orthorhombic CuGaHfSe3 in Cmcm, No. 63 was studied in DFT (r2SCAN), where its magnitude of CQ(Cu) equals 3.48 MHz, its highest-frequency Cu NQR line equals 1.76 MHz, its principal component of the electric field gradient at the hafnium site equals 7.98 ×10²¹ V/m², its Hf quadrupolar asymmetry parameter ηQ equals 0.59, its magnitude of CQ(Hf) equals 650 MHz and its highest-frequency Hf NQR line equals 134 MHz.